Simulation summary

According to PBE0-D3(BJ), gaseous Ta(SiMe3)F4 has a Ta-Si distance (centre to ligand) of 2.653 Å, a shortest Ta-F distance (centre to ligand) of 1.852 Å, a longest Ta-F distance (centre to ligand) of 1.874 Å, an intrinsic atomic orbital charge on the central Ta of 1.84 e and a Bader charge on the central Ta of 2.54 e.
According to PBE0-D3(BJ), gaseous Ta(SiCl3)Cl4 has a Ta-Si distance (centre to ligand) of 2.644 Å, a shortest Ta-Cl distance (centre to ligand) of 2.244 Å, a longest Ta-Cl distance (centre to ligand) of 2.286 Å, an intrinsic atomic orbital charge on the central Ta of 1.13 e and a Bader charge on the central Ta of 2.29 e.
According to ωB97X-D3(BJ), gaseous Ta(SiMe3)Cl4⁻ (doublet, anion of: tetrachloro(trimethylsilyl)tantalum) has a Ta-Si distance of 2.569 Å, a shortest Ta-Cl distance (center to ligand) of 2.341 Å, a longest Ta-Cl distance (center to ligand) of 2.410 Å, a smallest Cl-Ta-Cl angle of 90 degrees, a largest Cl-Ta-Cl angle of 179 degrees and a smallest Cl-Ta-Si angle of 88 degrees.